Q: What does DFT-r2SCAN give for cubic RhAsTe (P213, no. 198)?
A: The volume is 20 Å³ per atom.

Q: What does optB88-vdW give for orthorhombic GaAl3P3N (Pmm2, no. 25)?
A: The electron effective mass is 0.19 electron masses.

Q: What does optPBE-vdW give for HP-clinoenstatite magnesium metasilicate?
A: The lowest optical phonon at the zone centre (negative if imaginary) is 164.8 cm⁻¹.

Task: estimate the DFT-r2SCAN result for HfZrCrN3 (C2).
Answer: lattice constant a 5.489 Å, lattice constant b 9.415 Å, lattice constant c 3.133 Å, density 9.087 g/cm³, mean distance to the nearest neighbour 2.170 Å and mean distance from Cr to its 6 nearest neighbours 2.199 Å